Computed values

| formula | case | functional | mean Z* of Mg [e] | mean Z* of Hf [e] | mean Z* of Zr [e] | mean Z* of O [e] |
|---|---|---|---|---|---|---|
| P21/c Hf0.75Zr0.25O2 with 6.25% of the cations replaced by Mg, charge-balanced by O vacancies at 3.12% site concentration | stress-free, one quasi-random Hf23Zr7Mg2O62 cell | r2SCAN+rVV10 | 2.24 | 5.08 | 5.15 | -2.54 |